Ba₂Mg₂PbGe (#74)
functional: DFT-LDA
E_form: -0.56 eV atom⁻¹

Sn3Si2 (Imma)
functional: optB86b-vdW
remark: doubtful: it includes the strain energy of another functional's geometry
E_form: 0.15 eV atom⁻¹

Ir₄SnPb₃ (#44)
functional: DFT (PBEsol)
E_form: 0.16 eV atom⁻¹

Ni₂BiS (#51)
functional: rev-vdW-DF2
E_form: -0.30 eV atom⁻¹

Pd3Cu5 (Cmmm)
functional: DFT (PBEsol)
E_form: -0.10 eV atom⁻¹

Cd3ZnSTe3 (Amm2)
functional: BEEF-vdW
E_form: -0.45 eV atom⁻¹

YPd2Sb (P63/mmc)
functional: r2SCAN meta-GGA
E_form: -0.95 eV atom⁻¹

Sc2SiTe (R-3m)
functional: DFT-LDA
remark: doubtful: it includes the strain energy of another functional's geometry
E_form: -1.01 eV atom⁻¹